First-principles data

| Compound | Space group | Case | Method | Result |
|---|---|---|---|---|
| tetragonal Ni2RhScB | P4/mmm, No. 123 | neutral V_B, supercell size: 30 atoms | r²SCAN | mean radial displacement of the defect's first coordination shell (positive outward) -0.096 Å; maximum host-atom displacement 0.196 Å |
| NiRu2Mo | - | (100)-cut slab, t_film ≈ 8 Å, surface ∥ parent {11-20}_hex, Cu replacing the outermost Ni | HSEsol | calculated energy band gap 0.00 eV |